We ran HSE06 hybrid DFT on H4 Pd1 Pr1 [Cmcm, no. 63] and found that its cell volume per atom is 10.2 Å^3/atom.
We ran r2SCAN meta-GGA on Ba1 Na2 [P6/mmm, no. 191] and found that its ρ_calc is 2.07 g/cm^3 and its cohesive energy Ec is 1.38 eV atom⁻¹.